DFT results

| Crystal | Space group | Theory | Surface energy σ [J/m2] |
|---|---|---|---|
| rhombohedral HgZnSe2(10-14) slab | R3m | r2SCAN+rVV10 | 0.41 |
| hexagonal NbCrGe(20-21) slab | P-62m | r²SCAN | 1.93 |